DFT results

When Sn7Te3S10Cl8 (space group #1) is calculated with r2SCAN+rVV10 (remark: without LO-TO splitting), the highest Γ-point phonon frequency is 404 cm^-1.
We ran r2SCAN+U+rVV10 on Ni2TiO4 (space group Fd-3m) and found that its magnetic moment per atom is 0.57 μB per atom.
We ran r2SCAN+rVV10 on AgScSeS (space group #160) and found that its V/N is 20.4 Å³ per atom.
We ran Boltzmann equation in PET-MAD, on a structure that the potential relaxed and DFT didn't on GaAl2AsSe3 (space group #25) (temperature: 300) and found that its MLIP-BTE ⟨κ_lat⟩ at 300 K is 11.06 W m⁻¹ K⁻¹, its BTE-calculated κ_latt in the direction of easiest heat flow at 300 K (ML interatomic potential) is 16.60 W m⁻¹ K⁻¹, its lattice thermal conductivity along the least conductive direction at 300 K (BTE, machine-learned potential) is 7.96 W m⁻¹ K⁻¹, its MLIP-based Boltzmann-transport lattice thermal conductivity anisotropy (highest/lowest direction) at 300 K is 2.09, its average isotopically pure lattice thermal conductivity at 300 K (BTE, machine-learning potential) is 11.55 W m⁻¹ K⁻¹ and its phonon ⟨Γ/ω⟩ at 300 K (MLIP, BTE) is 0.82 %.
We ran r2SCAN+rVV10 on brucite magnesium hydroxide and found that its incompressibility is 61 GPa. In the lab, it shows a bulk modulus of 39.6 GPa (brucite).
We ran DFT (r2SCAN) on ZnPbP8 (zinc lead phosphide) (space group #129) and found that its V/N is 22.5 Å³ per atom.
We ran DFT (r2SCAN) on TmGeO (space group #186) and found that its formation energy per atom is -2.42 eV per atom.
When (SF3)(BF4) (space group P21/m) is calculated with HSE06+D3, the calculated Eg (direct) is 7.55 eV, the ρ_calc is 2.40 g/cm³ and the energy above the lowest-energy combination of other phases is -14 meV per atom.
We ran r2SCAN+rVV10 on Cs2GeCl2F2 (space group Fmm2) and found that its formation energy per atom is -2.32 eV per atom.
When Co4Sn6Te3S3 (space group #148) (temperature: 300) is calculated with Boltzmann equation in r2SCAN, the mean phonon thermal conductivity at 300 K calculated with the r2SCAN functional is 1.3 W m⁻¹ K⁻¹, the lattice thermal conductivity along the least conductive direction at 300 K (BTE, r2SCAN) is 1.29 W m⁻¹ K⁻¹, the κL,max/κL,min at 300 K (r2SCAN, BTE) is 1.01, the mode-averaged phonon linewidth normalized by frequency at 300 K with the r2SCAN meta-GGA is 1.5 % and the wave-like tunneling fraction of the lattice thermal conductivity at 300 K from the Boltzmann transport equation with r2SCAN is 15.21 %.
We ran r2SCAN+rVV10 on the (2 1 0) surface of Zn7BeTe8 (zinc beryllium telluride) (space group #216) and found that its surface energy per unit area is 0.70 J/m^2.
We ran r2SCAN+rVV10 on Zr2Se5S (space group Pm) and found that its formation energy per atom is -1.28 eV per atom.